LuCrO4 in C2/c by r²SCAN => formation energy -2.76 eV per atom
Ti8Fe6IrPt in I4/mmm by DFT-LDA (remark: doubtful: it includes the strain energy of another functional's geometry) => formation energy -0.61 eV per atom